Calculations on Ca3HfTi2Ir3Ga3 [Imm2] with r²SCAN+SOC yield an energy of mixing from CaTiIrGa and CaHfIrGa in the F-43m structure of -0.659 meV/atom.